- Ca5Pt2Cd (I4/mcm, no. 140): DFT-r2SCAN net moment 0.00 μB per atom
- Cs2MgI4 (Fd-3m, no. 227): DFT-r2SCAN density 3.49 g/cm³, energy above competing phases 77 meV/atom, cohesive energy 2.65 eV/atom
- Li6Ti2B6F5 (R-3m, no. 166): DFT-PBE shear modulus 72 GPa, Young's modulus 175 GPa
- S4N2 (tetrasulfur dinitride) (P4_2nm, no. 102): r2SCAN+D4 energy of formation 0.43 eV per atom